Calculated properties

With HSE06, we obtain for P on Si's site near the interface of Si4O5N2 on Si(001) (1.6 Å into the amorphous Si4O5N2 from interface 2, at a site bonded to 1 N + 3 O) (remark: one site in one model; one charge is only metastable; includes a wider rearrangement of the stack; this method missed its lab check; includes rebonding) a vertical (Franck–Condon) transition level from charge state 0 to +1, above E_V of Si of 0.31 eV, a reorganization energy in the final charge state, q = 0 → +1 of 1.18 eV and a mass-weighted displacement ΔQ between charge states +1 and 0 of 14.2 amu^½ Å. With HSE06, we obtain for an O vacancy near the interface of HfSiO4 on Si(001) (1.2 Å into the amorphous HfSiO4 from interface 2, the lower (001) face of Si against HfSiO4, at a site bonded to 1 Hf + 1 Si) (remark: one site in one model; one charge is only metastable; this method missed its lab check; includes rebonding) a vertical (Franck–Condon) transition level from charge state +1 to 0, above E_V of Si of 0.78 eV, a reorganization energy in the final charge state, q = +1 → 0 of 1.10 eV and a mass-weighted displacement ΔQ between charge states +1 and 0 of 8.3 amu^½ Å.